First-principles data

Compound, Space group, Method, Remark, Result, measured
C9H16O4, #15, r2SCAN+rVV10 shifted to the HSE06 gap, -, RI (long-wavelength limit) 1.59; optical dielectric constant 2.53; refractive index at a wavelength of 589 nm 1.60; birefringence Δn at long wavelengths 0.059; optical anisotropy Δn (589 nm) 0.062; Abbe value 69, -
C6H8BrNO, #14, r2SCAN+rVV10 shifted to the HSE06 gap, -, RI (long-wavelength limit) 1.74; optical dielectric constant 3.02; refractive index at a wavelength of 589 nm 1.78; birefringence Δn at long wavelengths 0.208; optical anisotropy Δn (589 nm) 0.230; Abbe value 26, -
Sr2Co(PO4)2, #14, r2SCAN+U shifted to the HSE06 gap, -, RI (long-wavelength limit) 1.66; optical dielectric constant 2.74; refractive index at a wavelength of 589 nm 1.67; birefringence Δn at long wavelengths 0.009; optical anisotropy Δn (589 nm) 0.010; Abbe value 67, -
Na2NiHfO4, #10, r2SCAN+U shifted to the HSE06 gap, -, RI (long-wavelength limit) 1.87; optical dielectric constant 3.51; refractive index at a wavelength of 589 nm 1.90; birefringence Δn at long wavelengths 0.104; optical anisotropy Δn (589 nm) 0.114; Abbe value 40, -
Fr2CoO3, Cmcm, r2SCAN+U shifted to the HSE06 gap, -, RI (long-wavelength limit) 1.96; optical dielectric constant 3.83; refractive index at a wavelength of 589 nm 2.07; birefringence Δn at long wavelengths 0.046; optical anisotropy Δn (589 nm) 0.044; Abbe value 9.2, -
CaYO(BO3), #62, r2SCAN shifted to the HSE06 gap, -, RI (long-wavelength limit) 1.74; optical dielectric constant 3.03; refractive index at a wavelength of 589 nm 1.76; birefringence Δn at long wavelengths 0.031; optical anisotropy Δn (589 nm) 0.032; Abbe value 58, -
SbI3Cl8, P-1, r2SCAN+rVV10 shifted to the HSE06 gap, -, RI (long-wavelength limit) 2.15; optical dielectric constant 4.63; refractive index at a wavelength of 589 nm 2.36; birefringence Δn at long wavelengths 0.569; optical anisotropy Δn (589 nm) 0.783; optical absorption edge at 1 μm⁻¹ (direct transitions only) 2.24 eV, -
C7H8N2O3, Pnma, r2SCAN+rVV10 shifted to the HSE06 gap, -, RI (long-wavelength limit) 1.92; optical dielectric constant 3.68; refractive index at a wavelength of 589 nm 2.23; birefringence Δn at long wavelengths 0.611; optical anisotropy Δn (589 nm) 1.169; optical absorption edge at 1 μm⁻¹ (direct transitions only) 2.33 eV, -
K4BiNp3O12, C2/m, r2SCAN shifted to the HSE06 gap, -, RI (long-wavelength limit) 2.15; optical dielectric constant 4.63; refractive index at a wavelength of 589 nm 2.25; birefringence Δn at long wavelengths 0.044; optical anisotropy Δn (589 nm) 0.075; Abbe value 12, -
Rb3Tl2Br9, #164, r2SCAN+rVV10 shifted to the HSE06 gap, -, RI (long-wavelength limit) 2.16; optical dielectric constant 4.65; refractive index at a wavelength of 589 nm 2.13; birefringence Δn at long wavelengths 0.023; optical anisotropy Δn (589 nm) 0.047; optical absorption edge at 1 μm⁻¹ (direct transitions only) 1.15 eV, -
C15H13NO7S, P-1, r2SCAN+rVV10 shifted to the HSE06 gap, -, RI (long-wavelength limit) 1.79; optical dielectric constant 3.21; refractive index at a wavelength of 589 nm 1.86; birefringence Δn at long wavelengths 0.398; optical anisotropy Δn (589 nm) 0.462; Abbe value 13, -
BaSr2(BO3)2, #12, r2SCAN shifted to the HSE06 gap, -, RI (long-wavelength limit) 1.72; optical dielectric constant 2.94; refractive index at a wavelength of 589 nm 1.73; birefringence Δn at long wavelengths 0.059; optical anisotropy Δn (589 nm) 0.061; Abbe value 55, -
C28H24CoN4O10, P-1, r2SCAN+rVV10 shifted to the HSE06 gap, -, RI (long-wavelength limit) 1.88; optical dielectric constant 3.53; refractive index at a wavelength of 589 nm 1.97; birefringence Δn at long wavelengths 0.665; optical anisotropy Δn (589 nm) 0.825; optical absorption edge at 1 μm⁻¹ (direct transitions only) 2.86 eV, -
FrTiVF6, #74, r2SCAN+U shifted to the HSE06 gap, -, RI (long-wavelength limit) 1.61; optical dielectric constant 2.60; refractive index at a wavelength of 589 nm 1.84; birefringence Δn at long wavelengths 0.055; optical anisotropy Δn (589 nm) 0.197; optical absorption edge at 1 μm⁻¹ (direct transitions only) 1.95 eV, -
KMgP, P4/nmm, r2SCAN shifted to the HSE06 gap, -, RI (long-wavelength limit) 2.40; optical dielectric constant 5.78; refractive index at a wavelength of 589 nm 2.64; birefringence Δn at long wavelengths 0.034; optical anisotropy Δn (589 nm) 0.054; optical absorption edge at 1 μm⁻¹ (direct transitions only) 2.58 eV, -
KLu(C2O4)2·4H2O, #88, r2SCAN+rVV10 shifted to the HSE06 gap, -, RI (long-wavelength limit) 1.56; optical dielectric constant 2.44; refractive index at a wavelength of 589 nm 1.58; birefringence Δn at long wavelengths 0.005; optical anisotropy Δn (589 nm) 0.008; Abbe value 55, -
SnGeSe2, #11, r2SCAN+rVV10 shifted to the HSE06 gap, -, RI (long-wavelength limit) 3.72; optical dielectric constant 13.8; refractive index at a wavelength of 589 nm 4.85; birefringence Δn at long wavelengths 0.228; optical anisotropy Δn (589 nm) 0.817; optical absorption edge at 1 μm⁻¹ (direct transitions only) 1.35 eV, -
Zr6In2S, #225, r2SCAN shifted to the HSE06 gap, "The value of refractive_index_at_long_wavelengths lies beyond what a crystal can have, so it's doubtful", RI (long-wavelength limit) 9.09; optical dielectric constant 82.6; refractive index at a wavelength of 589 nm 3.72; optical absorption edge at 1 μm⁻¹ (direct transitions only) 0.20 eV; theoretical absorption onset energy minus bandgap 0.08 eV; optical absorption edge at 10 μm⁻¹ (direct transitions only) 0.34 eV, -
Sr3Ge2As4, #14, r2SCAN+rVV10 shifted to the HSE06 gap, -, RI (long-wavelength limit) 3.13; optical dielectric constant 9.82; refractive index at a wavelength of 589 nm 3.96; birefringence Δn at long wavelengths 0.172; optical anisotropy Δn (589 nm) 0.539; optical absorption edge at 1 μm⁻¹ (direct transitions only) 1.63 eV, -
MnScInS3, #62, r2SCAN shifted to the HSE06 gap, -, RI (long-wavelength limit) 3.02; optical dielectric constant 9.09; refractive index at a wavelength of 589 nm 3.61; birefringence Δn at long wavelengths 0.215; optical anisotropy Δn (589 nm) 0.687; optical absorption edge at 1 μm⁻¹ (direct transitions only) 1.71 eV, -
Li2SmSbS4, #10, r2SCAN shifted to the HSE06 gap, -, RI (long-wavelength limit) 2.80; optical dielectric constant 7.86; refractive index at a wavelength of 589 nm 3.13; birefringence Δn at long wavelengths 0.187; optical anisotropy Δn (589 nm) 0.276; optical absorption edge at 1 μm⁻¹ (direct transitions only) 2.50 eV, -
RbKZrBr6, #163, r2SCAN+rVV10 shifted to the HSE06 gap, -, RI (long-wavelength limit) 1.79; optical dielectric constant 3.19; refractive index at a wavelength of 589 nm 1.85; birefringence Δn at long wavelengths 0.002; optical anisotropy Δn (589 nm) 0.008; Abbe value 17, -
CrSO4·3H2O, Cc, r2SCAN+U shifted to the HSE06 gap, -, RI (long-wavelength limit) 1.55; optical dielectric constant 2.40; refractive index at a wavelength of 589 nm 1.56; birefringence Δn at long wavelengths 0.028; optical anisotropy Δn (589 nm) 0.028; Abbe value 78, -
LiSrLaO3, #62, r2SCAN shifted to the HSE06 gap, -, RI (long-wavelength limit) 1.94; optical dielectric constant 3.77; refractive index at a wavelength of 589 nm 1.98; birefringence Δn at long wavelengths 0.024; optical anisotropy Δn (589 nm) 0.025; Abbe value 39, -
CoMo2Sb2O10, C2/c, r2SCAN+U shifted to the HSE06 gap, -, RI (long-wavelength limit) 2.29; optical dielectric constant 5.23; refractive index at a wavelength of 589 nm 2.40; birefringence Δn at long wavelengths 0.202; optical anisotropy Δn (589 nm) 0.247; Abbe value 14, -
Sr2Cu2CoO2S2, #139, r2SCAN shifted to the HSE06 gap, -, RI (long-wavelength limit) 2.39; optical dielectric constant 5.72; refractive index at a wavelength of 589 nm 2.53; birefringence Δn at long wavelengths 0.009; optical anisotropy Δn (589 nm) 0.009; optical absorption edge at 1 μm⁻¹ (direct transitions only) 2.72 eV, -
CsH, #63, r2SCAN+rVV10 shifted to the HSE06 gap, -, RI (long-wavelength limit) 1.78; optical dielectric constant 3.19; refractive index at a wavelength of 589 nm 1.85; birefringence Δn at long wavelengths 0.013; optical anisotropy Δn (589 nm) 0.020; Abbe value 16, CsH (Fm-3m): refractive index = 1.28 (at 589 nm)
Li2LaPrO2Se2, #99, r2SCAN shifted to the HSE06 gap, -, RI (long-wavelength limit) 2.24; optical dielectric constant 5.03; refractive index at a wavelength of 589 nm 2.33; birefringence Δn at long wavelengths 0.074; optical anisotropy Δn (589 nm) 0.083; Abbe value 19, -
TlPF6, #148, r2SCAN shifted to the HSE06 gap with spin–orbit coupling, -, RI (long-wavelength limit) 1.55; optical dielectric constant 2.39; refractive index at a wavelength of 589 nm 1.56; birefringence Δn at long wavelengths 0.014; optical anisotropy Δn (589 nm) 0.015; Abbe value 53, -
AuInO2, P63/mmc, r2SCAN shifted to the HSE06 gap, -, RI (long-wavelength limit) 2.29; optical dielectric constant 5.25; refractive index at a wavelength of 589 nm 2.40; birefringence Δn at long wavelengths 0.185; optical anisotropy Δn (589 nm) 0.249; optical absorption edge at 1 μm⁻¹ (direct transitions only) 3.39 eV, -
InZrF5, #14, r2SCAN shifted to the HSE06 gap, -, RI (long-wavelength limit) 1.81; optical dielectric constant 3.26; refractive index at a wavelength of 589 nm 1.86; birefringence Δn at long wavelengths 0.050; optical anisotropy Δn (589 nm) 0.079; Abbe value 19, -
K3ScPu2S6, C2/m, r2SCAN+rVV10 shifted to the HSE06 gap, -, RI (long-wavelength limit) 2.20; optical dielectric constant 4.84; refractive index at a wavelength of 589 nm 2.33; birefringence Δn at long wavelengths 0.224; optical anisotropy Δn (589 nm) 0.329; optical absorption edge at 1 μm⁻¹ (direct transitions only) 2.52 eV, -